Calculations on BaSrPdAg (F-43m) with PET-OMAD-S (machine-learned potential) yield a ΔHf of -0.31 eV per atom.
With DFT (LDA), we obtain for Li2KAs (Pmmn) a ΔHf of -0.68 eV per atom.
With DFT (r2SCAN), we obtain for WNiRu3 (Cm) a ΔHf of 0.05 eV per atom.
With MACE-MPA-0 (machine-learned potential), we obtain for Pt2La2Ca (P4/mbm) a ΔHf of -0.99 eV per atom.
With DFT (PBEsol), we obtain for Ga3AlInBP6 (Cm) a ΔHf of -0.25 eV per atom.
Calculations on CoBaSi2 (Pmmn) with SevenNet-0 (machine-learned potential) yield a ΔHf of -0.52 eV per atom.
Calculations on an ultrathin sheet of ZrP2O6F2 (P-3m1) (1L) with SevenNet-l3i5+D3(BJ) (machine-learned potential) yield a ΔHf of -2.69 eV per atom.
With MACE-MPA-0 (machine-learned potential), we obtain for TiTaNi2Al3Si (Pmm2) a ΔHf of -0.39 eV per atom.
Calculations on Hg2SeTe (R3m) with optB88-vdW yield a ΔHf of -0.14 eV per atom.
Calculations on Gd2CoAl4Ge2 (I4/mmm) with DFT (r2SCAN) yield a ΔHf of -0.66 eV per atom.
With DFT (r2SCAN), we obtain for ScY2H3I6 (Cm) (remark: doubtful: it includes the strain energy of another functional's geometry) a ΔHf of -1.40 eV per atom.
Calculations on Al3PtTi2 (P63/mmc) with DFT (r2SCAN) (remark: doubtful: it includes the strain energy of another functional's geometry) yield a ΔHf of -0.77 eV per atom.
Calculations on Al4Ga2In3ScN10 (C2) with hybrid DFT (HSE06) yield a ΔHf of -0.84 eV per atom.
Calculations on GaCoFe (I4mm) with DFT (PBEsol) yield a ΔHf of -0.15 eV per atom.
With hybrid DFT (HSE06), we obtain for Zn2Be2MgS5 (R3m) a ΔHf of -1.10 eV per atom.
With hybrid DFT (HSE06), we obtain for an ultrathin sheet of 14H polytype of lead iodide (1L) (remark: doubtful: it includes the strain energy of another functional's geometry) a ΔHf of -0.81 eV per atom.
With DFT (r2SCAN), we obtain for HgMgTe2 (C2/c) a ΔHf of -0.56 eV per atom.
Calculations on ScFe2Pt9 (P4/mmm) with DFT (LDA) (remark: not the ground state) yield a ΔHf of -0.44 eV per atom.
Calculations on GaIn3Hf8C4 (Imm2) with DFT (PBEsol) yield a ΔHf of -0.79 eV per atom.
With PET-OMat-S+D3(BJ) (machine-learned potential), we obtain for Ti3Si4C7 (R3m) a ΔHf of -0.13 eV per atom.
With r2SCAN+rVV10, we obtain for TiAu3NaTe4 (P-43m) a ΔHf of -0.42 eV per atom.
Calculations on Rh6BaSi4 (P-6m2) with DFT (r2SCAN) yield a ΔHf of -0.83 eV per atom.
Calculations on RhCrHf2 (P4/mmm) with DFT (PBEsol) yield a ΔHf of -0.41 eV per atom.
With DFT (LDA), we obtain for an ultrathin sheet of SnLu2Cl2 (P-3m1) (1L) a ΔHf of -1.49 eV per atom.